Computed values

At the VASP (mBJ) level, InAs with −1% applied strain shows a radiative recombination coefficient B of 0.287 10⁻¹⁰ cm³/s, a log10 of the direct hole-hole-electron Auger recombination coefficient of -27.54 cm⁶/s and an energy offset of the lowest satellite valley (X or L) of 0.992 eV. At the VASP (HSE06, coarse mesh) level, GaInSb2 with −1.9% applied strain shows a radiative recombination coefficient B of 1.40 10⁻¹⁰ cm³/s, a log10 of the direct electron Auger coefficient Cn of -27.09 cm⁶/s and an energy offset of the lowest satellite valley (X or L) of 0.236 eV.